Task: estimate the PET-OMAD-S (machine-learned potential) result for In6GaSb2As5 (R3m).
Answer: formation energy -0.16 eV/atom